Computed values

Calculations on the reaction HfCp(NMe2)3 → C11H22HfN3* + H* (by C-H scission; HfCp(NMe2)3 = (cyclopentadienyl)tris(dimethylamido)hafnium) at a full inhibitor layer of hexafluoroacetylacetone (enol) (bound by Hhfac → C5HO2F6* + ½ H2; 2.0 per nm²) on clean W(110) surface (1.48 nm² cell, gas at 10 Pa) with transition-state theory on r2SCAN+rVV10 (remark: not checked against measurements; a product has no bond to the surface, and might desorb; with estimated vibrations) yield a log10 of the reverse rate constant in s⁻¹ at 250 °C of 3.4.
Calculations on the reaction RuO4 → RuO3* + O* at a full inhibitor layer of butanal (bound by butanal → C4H7O* + ½ H2; 5.6 per nm²) on bare TiN(100) (1.78 nm² cell, gas at 10 Pa) with transition-state theory on r2SCAN+rVV10 (remark: not checked against measurements; a higher saddle may lie on the way; each molecule is taken to wait as the bound ion; from a constrained structure, not a true saddle; its electronic state is in doubt; other bonds change too; the inhibitors move aside, over an unknown barrier; the top may be a constrained point on the way into the layer; with estimated vibrations) yield a log10 of the reverse rate constant in s⁻¹ at 250 °C of -53.8.